Calculated properties

- TiFeGe (P6_3/mmc): DFT-r2SCAN (remark: doubtful: it includes the strain energy of another functional's geometry) enthalpy of formation -0.25 eV/atom
- Ta3Co2Ga3 (P-62m): PET-OMat-S (machine-learned potential) enthalpy of formation -0.22 eV/atom
- Ti6HfAl (P-6m2): PET-OMAD-S (machine-learned potential) enthalpy of formation -0.07 eV/atom
- Au7Cu (I4/mmm): SevenNet-l3i5 (machine-learned potential) enthalpy of formation -0.01 eV/atom
- TlSe-type In0.5Ga0.5Te: DFT-r2SCAN enthalpy of formation -0.36 eV/atom
- Pb2MgSnSe2S2 (Pm): PET-MAD-S 1.6 (machine-learned potential) enthalpy of formation -0.79 eV/atom
- VFe3 (I4/mmm): DFT-r2SCAN (remark: doubtful) enthalpy of formation -0.02 eV/atom
- ordered InP0.2As0.8 (I4/mmm): DFT-r2SCAN enthalpy of formation -0.14 eV/atom